DFT results

WNiPt6 in I4/mmm was studied in DFT-r2SCAN, where its density of states at the Fermi level equals 0.67 per eV per atom.

Ba2AuZn3Al4 in P-4m2 was studied in DFT-r2SCAN, where its density of states at the Fermi level equals 0.48 per eV per atom.

Within DFT-r2SCAN, ScPd9Al2 in P4/mmm is found to have a density of states at the Fermi level of 0.68 per eV per atom.

CaNi4Zn8 in I4/mmm was studied in DFT-r2SCAN, where its density of states at the Fermi level equals 0.42 per eV per atom.

Ba2Zn6Si3 in P-62m was studied in DFT-r2SCAN, where its density of states at the Fermi level equals 0.24 per eV per atom.

Within DFT-r2SCAN, TaNbAl2 in P4/mmm is found to have a density of states at the Fermi level of 0.41 per eV per atom.

Within DFT-r2SCAN, Mg3Ga3Sn in P63/m is found to have a density of states at the Fermi level of 0.39 per eV per atom.

IrGa2 in Cmcm was studied in DFT-r2SCAN, where its density of states at the Fermi level equals 0.17 per eV per atom.